r²SCAN+rVV10 with HSE06 band edges run on Im-3m Ta(111)/I41/a BaMoO4(001) (remark: this method failed a lab check: a barrier's change between two metals on one substrate) finished: electron barrier = 0.74 eV, hole barrier = 4.78 eV
r²SCAN with HSE06 band edges run on Rh2Si on Si(001), with segregated P (remark: this method failed its lab check) finished: electron barrier = 0.49 eV, hole barrier = 0.63 eV
r²SCAN+rVV10 with HSE06 band edges run on P-6m2 WC(11-20)/P4bm Ba2TiSi2O8(100) (remark: this method failed a lab check: a barrier's change between two metals on one substrate) finished: electron barrier = 1.53 eV, hole barrier = 4.33 eV
r²SCAN+rVV10 with HSE06 band edges run on Cmce Ga(111) on R3m InSe(0001) (remark: this method failed a lab check: a barrier's change between two metals on one substrate) finished: electron barrier = -0.22 eV, hole barrier = 1.34 eV
r²SCAN+rVV10 with HSE06 band edges run on Pmn21 TaIrTe4(001) on P-4m2 AlGaAs2(100) [zincblende (110)] (remark: this method failed a lab check: a barrier's change between two metals on one substrate) finished: electron barrier = 0.85 eV, hole barrier = 0.90 eV
r²SCAN+rVV10 with HSE06 band edges run on Ag(001)–AlF3(01−12) (rhombohedral trifluoride type) interface finished: electron barrier = 1.97 eV
r²SCAN+rVV10 with HSE06 band edges run on Pm-3m ScAl3(110)/P-4m2 InGaP2(100) [zincblende (110)] (remark: this method failed a lab check: a barrier's change between two metals on one substrate) finished: electron barrier = 1.01 eV, hole barrier = 0.77 eV
r²SCAN with HSE06 band edges run on Ni3Sn4/diamond(111) interface (remark: this method failed its lab check) finished: electron barrier = 4.14 eV, hole barrier = 1.16 eV